First-principles data

When the gas-phase dissociation MgEtCl⁻ → MgEt⁻ + Cl is calculated with ωB97M-V//ωB97X-D3(BJ) (remark: not checked against measurements), the D(0 K) is 4.50 eV.

When the gas-phase reaction BH2(NMe2) → BH + HNMe2 is calculated with ωB97M(2)//PBE0-D3(BJ) (remark: not checked against measurements; the saddle lies below the separated products; the program warned about an electronic state), the ΔH^‡(298 K), single step is 446.9 kJ mol⁻¹.

When C-substituted SiGe (F-43m, 3.12% C occupancy on the Si site, 7.3×10²⁰ cm⁻³) (non-SOC calculation, ordered alloy host at its undoped r2SCAN lattice constants, periodic neutral impurity array) is calculated with LAK on r2SCAN geometries (remark: not checked against measurements), the change in VBM energy due to doping, with the host atom cores as reference is -0.004 eV, the retained spectral weight at the valence band maximum (VBM) is 97 %, the C character at the top of the valence band is 1.4 %, the energy shift of the bottom of the conduction band on doping, with the cores of the host atoms lined up is -0.013 eV, the Bloch character retained by the conduction band edge is 91 % and the projection of the CBM state onto C is 3.3 %.

We ran PBE0-D3(BJ)//ωB97X-D3(BJ) on gaseous Mo(NtBu)H⁻ (triplet, anion of: (tert-butylimido)hydridomolybdenum) (remark: a ground state's spin is unsure) and found that its ΔE_elec (quintet − triplet) is -0.03 eV.

When an In atom (bonded to 5 O; to 6 O without the defect; 2.70 Å from the defect) at an O vacancy (charge 0; the missing O was bonded to 3 In and 1 Zn; nearest metals Zn at 1.8 Å, In at 2.1 Å, In at 2.6 Å, In at 2.7 Å and Ga at 3.1 Å) in a-InGaZnO (In:Ga:Zn = 4:2:3) is calculated with r²SCAN (remark: not checked against measurements; a learned potential made the glass; with the core hole its sign may differ), the initial-state contribution to the In 1s binding energy shift from the average over In atoms in the defect-free film is 0.04 eV and the initial-state chemical shift of the In 1s XPS binding energy from the same atom's defect-free value is 0.17 eV.

When w-MgTe with a 180° domain wall on (213̄0) (IDB* wall with one kink per 2.5 unit cells, moving by kink propagation) is calculated with HSE06 on r2SCAN+rVV10 geometries (remark: not checked against measurements), the γDW is 72.3 mJ/m² and the energy barrier for domain-wall motion by one step, per unit area is 54.3 mJ/m².

We ran ωB97M-V//ωB97X-D3(BJ) on gaseous Mo(CO)5(PF3) (name: pentacarbonyl(trifluorophosphine)molybdenum) and found that its C-centred 2p character of the orbital holding the additional electron in the structurally relaxed anion is 27 %, its P-centred 3p character of the orbital holding the additional electron in the structurally relaxed anion is 23 %, its O-centred 2p character of the orbital holding the additional electron in the structurally relaxed anion is 14 %, its Mo-centred 4d character of the orbital holding the additional electron in the structurally relaxed anion is 12 %, its F-centred 2p character of the orbital holding the additional electron in the structurally relaxed anion is 7 % and its P-centred 3s character of the orbital holding the additional electron in the structurally relaxed anion is 5 %.

When the reactant complex of the gas-phase reaction Mo(MeCp)(CO)2(NO) + Si(OH)4 → Mo(OSi(OH)3)(CO)2(NO) + MeCpH (singlet; second reactant: a molecular model of a silanol, in a model with no Si-H; surface modeled: silica; MeCpH: 1-methylcyclopentadiene) is calculated with ωB97X-D3(BJ), the r_H–C (bond formed during the reaction) is 3.94 Å and the Mayer bond order (MBO) of the H–C bond created during the reaction is 0.00.

When the etch step (*Si)(*SiH)2SiF + HF(g) + HF(g) → (*Si)(*SiH)SiF2 + *SiH2 + HF(g) (HF breaking the Si-Si chain bond, with a second HF as the proton's relay) on Si(110), with one H on each top Si atom (1.25 nm² cell) is calculated with transition-state theory on HSE06-D3(BJ)//r2SCAN+rVV10 (remark: r2SCAN+rVV10 missed its lab check on barriers; a lower path may exist), the log10 of the rate constant in s⁻¹ for reaction from the adsorbed state at 25 °C is -25.5, the log10 of the rate constant in s⁻¹ for reaction from the adsorbed state at 250 °C is -9.7 and the log10 of the rate constant in s⁻¹ for reaction from the adsorbed state at 600 °C is -1.4.

We ran B2GP-PLYP-D3(BJ)//ωB97X-D3(BJ) on the gas-phase dissociative ionization e⁻ + CoCl2(PMe3) → CoCl2⁺ + PMe3 + 2 e⁻ (remark: not checked against measurements) and found that its 0 K thermochemical limit for the reaction is 11.99 eV.

When a C atom (in C12H30HfN3; bonded to 2 H, N, C and Hf) of the adsorbed product of the step O-H* + Hf(NEt2)4 → O-Hf(NEt2)3* + HNEt2 on hydroxylated monoclinic HfO₂(1̄11) surface (2.3 terminal OH/nm², 2.3 bridging OH/nm²) (adsorption density 0.76 nm⁻²) is calculated with PBEsol ΔSCF on r2SCAN+rVV10 geometries (remark: its lab check passed, but had no case like this; the product may have lower forms), the C 1s XPS binding energy referred to the vacuum level of the surface before adsorption and calibrated to a single measured peak is 290.66 eV.

We ran r2SCAN+rVV10 on a rearranged form of bare β-Si3N4(0001), after replacing 5.3 N per nm² by 3 F each (1.50 nm² cell) (remark: a rebuilt layer, which a real surface needn't reach) and found that its mean Bader charge before modification of surface Si bonded to 1 F of the added atoms is 3.15 e, its mean net atomic charge (Bader) after modification, surface Si with 1 added F neighbours is 3.26 e, its mean Si–N back-bond length before modification, for back bonds that stay intact, surface Si bonded to 1 of the added F is 1.747 Å and its mean Si–N back-bond length after modification, intact back bonds of surface Si bonded to 1 added F is 1.715 Å.

We ran r2SCAN+rVV10 on polar orthorhombic (Pca21) ZrO2 with Y on 6.25% of the cation sites, Ge on 3.12% of the cation sites and compensating vacancies on 1.56% of the O sites (stress-free, one quasi-random Zr29Y2GeO63 cell, single domain, axis 1 the long one and 3 along the polarization as counted from fluorite) (remark: not checked against measurements) and found that its piezo coefficient d31 is -0.7 pm/V, its piezo coefficient d32 is -3.4 pm/V, its piezo coefficient d15 is 1.0 pm/V and its piezo coefficient d24 is 12.2 pm/V.

When a rearranged configuration of a-Al₂O₃ with surface OH after HF adsorption at 1.8 molecules/nm² (surface area of 1.11 nm² per cell) is calculated with r2SCAN+rVV10 (remark: a rebuilt layer, which a real surface needn't reach; one patch of a glass that a learned potential made), the mean Bader charge before modification of surface O bonded to 1 H of the added atoms is -1.56 e, the mean net atomic charge (Bader) after modification, surface O with 1 added H neighbours is -1.37 e, the mean O–Al back-bond length before modification, for back bonds that stay intact, surface O bonded to 1 of the added H is 1.959 Å and the mean O–Al back-bond length after modification, intact back bonds of surface O bonded to 1 added H is 1.864 Å.

We ran ωB97M-V/C-PCM//B3LYP-D4 on the aqueous-phase reaction of Y(OH)₂(OSi(OH)₃)(H₂O) with H₂O to give Si(OH)₄ and Y(OH)₃(H₂O) (solutes in molecular (undissociated) form, 1 M in pure water, implicit solvation only) (remark: checked against only a few measurements) and found that its change in Gibbs energy on reaction at 25 °C is 20.3 kJ mol⁻¹.

We ran r2SCAN+rVV10 on the band of the antisymmetric Ru-O stretch of O bonded to three Ru (4 modes per cell) at the reacting site after the step O2 → O* + O* (O2 dissociates at its O-O bond) on bare ruthenium (0001) substrate (in-plane cell area of 1.0 nm²) (remark: not checked against measurements; the product may have lower forms) and found that its out-of-plane IR intensity per cell is 0.3 km/mol.

When the reaction Zr* + 4 F* + 4 Sn(acac)2(g) → Zr vacancy + Zr(acac)4(g) + 4 SnF(acac)(g) at a top Zr atom (originally bonded to 6 F) on (1̄11) surface of β-ZrF₄ (surface area of 1.80 nm² per cell) is calculated with r2SCAN+rVV10 (remark: this method missed its lab check on which materials etch), the overall reaction energy per atom removed is 1.90 eV.

When the gas-phase ligand exchange CuI + SiH3N(CH3)2 → Cu(N(CH3)2) + SiH3I is calculated with PBE0-D3(BJ)//ωB97X-D3(BJ) (remark: not checked against measurements), the H(products) − H(reactants) at 298 K is 157.6 kJ mol⁻¹.

We ran harmonic transition-state theory on optB88-vdW//rev-vdW-DF2 on the reaction Ti(NH2)Cl3* + H* → Ti(NH2)Cl2* + HCl* on N/Ti-terminated TiN(100) (remark: the same calculation in rev-vdW-DF2 missed its lab check on barriers; freeing the products takes more than this barrier; only an estimate, as no saddle converged; a reactant or product has no intact minimum) and found that its base-10 logarithm of the per-site forward rate constant in s⁻¹ at 200 °C and unit coverages is -9.9, its base-10 logarithm of the per-site forward rate constant in s⁻¹ at 300 °C and unit coverages is -5.7 and its base-10 logarithm of the per-site forward rate constant in s⁻¹ at 400 °C and unit coverages is -2.7.

We ran r²SCAN on the S–H complex (S_O–Hᵢ) in quartz (SiO₂) (P3₂21, No. 154) (charge +1, C1 symmetry, local vibrational mode: the highest of 2, mainly a stretch of S-H) (remark: rough, as the stretch pulls hard on its neighbours) and found that its harmonic wavenumber is 2429 1/cm, its harmonic LVM frequency ω after D-for-H substitution at the defect is 1748 1/cm and its ω_harm (³²S → ³⁴S, one atom 1.36 Å from the defect H) is 2427 1/cm.

We ran r2SCAN ΔSCF on an As-on-B antisite (As_B) in cubic BAs (F4̄3m, No. 216) (charge +2, atom: As with 4 As at 2.35 Å, part of the defect) (remark: such values missed their lab check) and found that its change in arsenic 3d binding energy from its perfect-crystal value is 1.74 eV, its initial-state component of the arsenic 3d XPS chemical shift, referenced to the defect-free host is 2.14 eV and its final-state relaxation contribution to the As 3d BE shift from the perfect-lattice value is -0.40 eV.

When a neutral Al atom interacting with a neutral La atom in vacuum (lowest electronic state found, classical scattering, repulsive part of the potential, La projectile on a stationary Al target, lab-frame energy) is calculated with scalar-relativistic r2SCAN (remark: not checked against measurements), the Sn at 615 eV is 753 eV Å², the Sn at 1844 eV is 1250 eV Å², the Sn at 6148 eV is 2050 eV Å² and the Sn at 18445 eV is 2920 eV Å².

We ran PBEsol with a finer k-mesh on r2SCAN+rVV10 geometries on a polar orthorhombic HfO₂(111) thin film (space group Pca2_1) with iridium (111) top and bottom electrodes shorted together (monodomain ferroelectric 6 cation layers thick, fcc Ir strained to be commensurate with it, sharp interfaces, zero of polarization at cubic fluorite) (remark: the same calculation in HSE06 missed its lab check) and found that its Schottky barrier for electrons ΦBn (P away from the contact) is 2.13 eV, its electron barrier height for polarization directed toward the interface is 2.26 eV, its Φp (P pointing away from the interface) is 2.22 eV and its hole barrier Φh at the interface with positive bound polarization charge is 2.09 eV.

We ran RPBE//r2SCAN+rVV10 on the reaction Mg(C5H5)2(g) + NH2* → NH(MgC5H5)* + C5H6(g) (exchange with a surface group; the two bonds swap partners) at a surface Ga atom on otherwise H-covered Al0.25Ga0.75N(0001) (H on three top atoms in four, a neighbouring Ga bears H, 1.04 nm² cell) (remark: not checked against measurements; one random arrangement of the alloy; the surface rearranged as it relaxed) and found that its overall reaction energy, from separated reactants to separated products is 0.29 eV, its reaction energy ΔE, separated reactants → adsorbed products (before desorption) is 0.56 eV and its E_des of the gaseous product is -0.26 eV.